DFT results

When monoclinic Sr$_{2}$As$_{2}$O$_{2}$Se$_{3}$ [#12] is calculated with r²SCAN, the volume per atom is 22.3 Å3/atom. When tetragonal Ga$_{8}$P$_{7}$Sb [#121] (+1.6% biaxial strain in the (001) plane) is calculated with GGA-PBEsol, the average electron effective mass is 0.14 m_e. When vacancy-ordered double perovskite rubidium hexachloroplatinate (-0.5% biaxial strain in the (001) plane) is calculated with HSE (remark: doubtful), the average electron effective mass is 0.70 m_e. When triclinic nitrogen dioxide [#2] is calculated with HSE06+D3, the calculated lowest direct bandgap is 4.327 eV.